DFT results

| crystal | symmetry | system | method | trap level Et − Ev (4-/0) [eV] | trap depth Ec − Et (4-/0) [eV] |
|---|---|---|---|---|---|
| LuBiB2O6 | R-3, No. 148 | antisite bismuth on the lutetium sublattice (Bi_Lu) | DFT-HSE06 | 3.87 | 1.38 |